Q: What does CHGNet 0.3.0 (machine-learned potential) give for ordered Pd2In0.5Ga0.5Al2 (#12) (remark: doubtful: it relaxed to a cell whose proportions differ from the given one's by over 8%)?
A: The volume is 17.2 Å³/atom.

Q: What does PET-OMat-S (machine-learned potential) give for ScNb2Zn (P4/mmm) (remark: doubtful: the cell is unstable against strain in DFT)?
A: The shear modulus (Hill average) is 34.82 GPa, the Young's modulus (Hill average) is 94.96 GPa, the elastic constant C11 is 146.0 GPa, the elastic constant C12 is 134.9 GPa, the elastic constant C13 is 83.94 GPa and the elastic constant C33 is 154.1 GPa.

Task: estimate the LDA result for NbWMoSi6 (#42).
Answer: energy of formation -0.52 eV/atom

Task: estimate the LDA result for InSnSb (#156) (+0.75% [0001] uniaxial strain).
Answer: volume 27.9 Å³/atom